{"formula": "KAg2CuO2", "sg": "I4/mmm", "case": "on the lattice of KNa2CuO2", "xc": "SOGGA", "density of states within about 0.2 eV of the Fermi level [states/eV per atom]": 0.149}
{"formula": "LuCu4In", "sg": "F-43m", "case": "+2.4% biaxial strain in the (001) plane", "xc": "r2SCAN+SOC", "density of states within about 0.2 eV of the Fermi level [states/eV per atom]": 0.105, "energy relative to the unstrained cell [meV/atom]": 10.16, "mean in-plane stress, positive in tension [GPa]": 4.353}
{"formula": "intermetallic Mg₅Au₃", "sg": "No. 65", "xc": "GGA-PBEsol", "density of states within about 0.2 eV of the Fermi level [states/eV per atom]": 0.279, "shear modulus (Hill average) [GPa]": 33.67, "Young's modulus (Hill average) [GPa]": 87.31, "Poisson's ratio (Hill average)": 0.297, "longitudinal speed of sound in a polycrystal [km/s]": 3.774, "transverse speed of sound in a polycrystal [km/s]": 2.029}
{"formula": "intermetallic VMo₂W₃", "sg": "No. 123", "case": "fixed VNb₂W₃ cell", "xc": "vdW-DF3-opt2", "density of states within about 0.2 eV of the Fermi level [states/eV per atom]": 0.510}
{"formula": "intermetallic TiV₂Ga₃", "sg": "No. 65", "xc": "GGA-PBEsol", "density of states within about 0.2 eV of the Fermi level [states/eV per atom]": 0.524, "shear modulus (Hill average) [GPa]": 78.40, "Young's modulus (Hill average) [GPa]": 200.6, "Poisson's ratio (Hill average)": 0.279, "longitudinal speed of sound in a polycrystal [km/s]": 6.005, "transverse speed of sound in a polycrystal [km/s]": 3.323}
{"formula": "intermetallic ScTi₂Ga₄", "sg": "No. 139", "xc": "HSE", "remark": "doubtful: the average over energy may be far from the value at the Fermi level itself, and can even change the other way", "density of states within about 0.2 eV of the Fermi level [states/eV per atom]": 0.493}
{"formula": "Sn₂SSe₂Te", "sg": "No. 156", "xc": "DFT-LDA", "density of states within about 0.2 eV of the Fermi level [states/eV per atom]": 0.273}
{"formula": "intermetallic SrMgIn₄Pd₂", "sg": "No. 71", "xc": "SG4", "density of states within about 0.2 eV of the Fermi level [states/eV per atom]": 0.396}
{"formula": "LaFeGe3", "sg": "I4mm", "case": "-2.25% biaxial strain in the (001) plane", "xc": "optB88-vdW", "density of states within about 0.2 eV of the Fermi level [states/eV per atom]": 0.506, "energy relative to the unstrained cell [meV/atom]": 11.62, "mean in-plane stress, positive in tension [GPa]": -4.426}
{"formula": "V2SiSb3", "sg": "P-4m2", "case": "on the lattice of Ti2SiSb3", "xc": "r2SCAN-L", "density of states within about 0.2 eV of the Fermi level [states/eV per atom]": 0.582}
{"formula": "tantalum hemicarbide", "sg": "No. 166", "xc": "GGA-PBEsol", "density of states within about 0.2 eV of the Fermi level [states/eV per atom]": 0.614, "mean Fermi velocity [10⁵ m/s]": 3.835}
{"formula": "intermetallic BaCaAg₂Sn₂", "sg": "No. 44", "case": "ε_biax = -2.25% in the (100) plane, all other strains zero", "xc": "GGA-PBEsol", "density of states within about 0.2 eV of the Fermi level [states/eV per atom]": 0.358, "energy relative to the unstrained cell [meV/atom]": 9.221, "mean in-plane stress, positive in tension [GPa]": -2.663}
{"formula": "intermetallic Ni₂AuGa", "sg": "No. 225", "xc": "r²SCAN", "density of states within about 0.2 eV of the Fermi level [states/eV per atom]": 0.558, "mean Fermi velocity [10⁵ m/s]": 5.661}
{"formula": "intermetallic CrCo₃", "sg": "No. 221", "xc": "r²SCAN", "density of states within about 0.2 eV of the Fermi level [states/eV per atom]": 1.359, "mean Fermi velocity [10⁵ m/s]": 2.216}
{"formula": "IrCo2GeSi2", "sg": "P4mm", "xc": "HISS", "density of states within about 0.2 eV of the Fermi level [states/eV per atom]": 0.271}
{"formula": "BaScGeF", "sg": "P4/nmm", "case": "on the lattice of BaAlGeF", "xc": "GGA-PBEsol", "density of states within about 0.2 eV of the Fermi level [states/eV per atom]": 0.485}
{"formula": "intermetallic FeCo₂Rh", "sg": "No. 119", "case": "under an applied pressure of 4 GPa", "xc": "r2SCAN+rVV10", "density of states within about 0.2 eV of the Fermi level [states/eV per atom]": 0.708, "mean Fermi velocity [10⁵ m/s]": 3.915, "spin polarisation near the Fermi level [%]": -58.44, "largest spin moment on one atom [μB]": 3.034}
{"formula": "intermetallic TiPtNiZn", "sg": "No. 119", "xc": "DFT-LDA", "density of states within about 0.2 eV of the Fermi level [states/eV per atom]": 0.658, "mean Fermi velocity [10⁵ m/s]": 1.588}
{"formula": "intermetallic LaTi₂CoPd", "sg": "No. 107", "xc": "HSE", "density of states within about 0.2 eV of the Fermi level [states/eV per atom]": 0.621}
{"formula": "Nb₃TaCN", "sg": "No. 8", "xc": "optB88-vdW", "density of states within about 0.2 eV of the Fermi level [states/eV per atom]": 0.639}
{"formula": "hafnium zirconium nickel silicide HfZrNiSi₃", "sg": "No. 38", "case": "fixed HfTiNiSi₃ cell", "xc": "SCAN", "density of states within about 0.2 eV of the Fermi level [states/eV per atom]": 0.506}
{"formula": "intermetallic Ti₂Ni₃", "sg": "No. 12", "case": "fixed Ti₂Au₃ cell", "xc": "GGA-PBEsol", "density of states within about 0.2 eV of the Fermi level [states/eV per atom]": 1.014}
{"formula": "Lu2S", "sg": "P4/nmm", "xc": "GGA-PBEsol", "density of states within about 0.2 eV of the Fermi level [states/eV per atom]": 0.621, "shear modulus (Hill average) [GPa]": 47.13, "Young's modulus (Hill average) [GPa]": 117.3, "elastic constant C11 [GPa]": 136.3, "elastic constant C12 [GPa]": 74.23, "elastic constant C13 [GPa]": 48.59}
{"formula": "intermetallic MgHfZrPd", "sg": "No. 99", "xc": "r²SCAN", "density of states within about 0.2 eV of the Fermi level [states/eV per atom]": 0.524, "mean Fermi velocity [10⁵ m/s]": 4.842, "Drude plasma energy (mean over directions) [eV]": 4.325, "Drude plasma energy (in the basal plane) [eV]": 4.611, "Drude plasma energy (along c) [eV]": 3.688, "resistivity times mean free path, ρλ (mean over directions) [10⁻¹⁶ Ω m²]": 14.32}
{"formula": "aluminum silicide Al₂Si", "sg": "No. 164", "xc": "DFT-LDA", "density of states within about 0.2 eV of the Fermi level [states/eV per atom]": 0.345, "mean Fermi velocity [10⁵ m/s]": 10.36}
{"formula": "intermetallic Cu₂Ag", "sg": "No. 164", "xc": "r²SCAN", "remark": "doubtful", "density of states within about 0.2 eV of the Fermi level [states/eV per atom]": 0.326}
{"formula": "ScZr2Ga6", "sg": "P6/mmm", "xc": "optB88-vdW", "density of states within about 0.2 eV of the Fermi level [states/eV per atom]": 0.364}
{"formula": "intermetallic ZnPbBi₂", "sg": "No. 122", "case": "fixed ZnSnBi₂ cell", "xc": "r²SCAN", "density of states within about 0.2 eV of the Fermi level [states/eV per atom]": 0.151}
{"formula": "intermetallic SrAuSn", "sg": "No. 194", "xc": "HSE", "density of states within about 0.2 eV of the Fermi level [states/eV per atom]": 0.750}
{"formula": "intermetallic Sr₂PdAg", "sg": "No. 123", "xc": "GGA-PBEsol", "density of states within about 0.2 eV of the Fermi level [states/eV per atom]": 0.494, "mean Fermi velocity [10⁵ m/s]": 5.732, "shear modulus (Hill average) [GPa]": 18.67, "Young's modulus (Hill average) [GPa]": 48.36, "elastic constant C11 [GPa]": 66.05, "elastic constant C12 [GPa]": 26.77}
{"formula": "intermetallic Ti₂Li", "sg": "No. 139", "xc": "OFR2", "density of states within about 0.2 eV of the Fermi level [states/eV per atom]": 0.747, "mean Fermi velocity [10⁵ m/s]": 3.052}
{"formula": "intermetallic TiSn", "sg": "No. 191", "xc": "HSE", "density of states within about 0.2 eV of the Fermi level [states/eV per atom]": 0.373, "spin polarisation near the Fermi level [%]": -2.63, "largest spin moment on one atom [μB]": 0.791}